{"formula": "the gas-phase dissociation IrCp(vtms)(CO)⁺ → IrCp(CO) + SiMe3(vinyl)⁺", "case": "vtms: vinyltrimethylsilane", "xc": "ωB97M-V//ωB97X-D3(BJ)", "remark": "not checked against measurements; a ground state's spin is unsure", "energy of dissociation at 0 K [eV]": 4.92}
{"formula": "gas-phase dissociation WOCl4(py)⁻ → WCl4(py)⁻ + O", "case": "py: pyridine", "xc": "ωB97M-V//ωB97X-D3(BJ)", "remark": "not checked against measurements; far from the other functionals", "energy of dissociation at 0 K [eV]": 6.89}
{"formula": "gas-phase dissociation PdCl2(tmeda)⁺ → PdCl(tmeda) + Cl⁺", "case": "tmeda: tetramethylethylenediamine", "xc": "ωB97M-V//ωB97X-D3(BJ)", "remark": "not checked against measurements", "energy of dissociation at 0 K [eV]": 8.10}
{"formula": "gas-phase dissociation GaMe3(thf)⁺ → GaMe2(thf) + CH3⁺", "case": "thf: tetrahydrofuran", "xc": "ωB97M-V//ωB97X-D3(BJ)", "remark": "not checked against measurements", "energy of dissociation at 0 K [eV]": 5.53}
{"formula": "gas-phase dissociation Pt(NH2)(acac)⁺ → Pt(acac)⁺ + NH2", "case": "acac: acetylacetonato", "xc": "ωB97M-V//ωB97X-D3(BJ)", "remark": "not checked against measurements", "energy of dissociation at 0 K [eV]": 3.01}
{"formula": "the gas-phase dissociation MnCp(CO)2(CNMe)⁻ → MnCp(CO)2 + CNMe⁻ (as loosely held pieces)", "case": "CNMe: methyl isocyanide", "xc": "ωB97M-V//ωB97X-D3(BJ)", "remark": "not checked against measurements; the double hybrid and the other functionals disagree; a ground state's spin is unsure; the ion is at best metastable; a dipole-bound anion wouldn't show in this basis", "energy of dissociation at 0 K [eV]": 1.81}
{"formula": "gas-phase dissociation CrO2(OH)(OtBu)⁻ → CrO(OH)(OtBu)⁻ + O", "xc": "ωB97M-V//ωB97X-D3(BJ)", "remark": "not checked against measurements; the double hybrid and the other functionals disagree", "energy of dissociation at 0 K [eV]": 5.05}
{"formula": "the gas-phase dissociation La(SiMe3)Cl2⁺ → La(SiMe3)Cl + Cl⁺", "xc": "ωB97M-V//ωB97X-D3(BJ)", "remark": "not checked against measurements", "energy of dissociation at 0 K [eV]": 11.69}
{"formula": "gas-phase dissociation MoCl5(py)⁻ → MoCl4(py)⁻ + Cl", "case": "py: pyridine", "xc": "ωB97M-V//ωB97X-D3(BJ)", "remark": "not checked against measurements; far from the other functionals", "energy of dissociation at 0 K [eV]": 2.97}
{"formula": "gas-phase dissociation CrO2Et2⁻ → Cr(O)Et2⁻ + O", "xc": "ωB97M-V//ωB97X-D3(BJ)", "remark": "not checked against measurements; unsure, as CCSD(T) disagrees; the double hybrid and the other functionals disagree", "energy of dissociation at 0 K [eV]": 5.87}
{"formula": "gas-phase dissociation FeCpMe(CO)2⁺ → FeCp(CO)2⁺ + CH3", "xc": "ωB97M-V//ωB97X-D3(BJ)", "remark": "not checked against measurements", "energy of dissociation at 0 K [eV]": 1.41}
{"formula": "the gas-phase dissociation W(CO)5(py)⁻ → W(CO)5⁻ + pyridine", "case": "py: pyridine", "xc": "ωB97M-V//ωB97X-D3(BJ)", "remark": "not checked against measurements", "energy of dissociation at 0 K [eV]": 0.34}